Calculated properties

(111) YBi2Mn3O11 surface in Pn-3, No. 201 | r2SCAN | WF 6.26 eV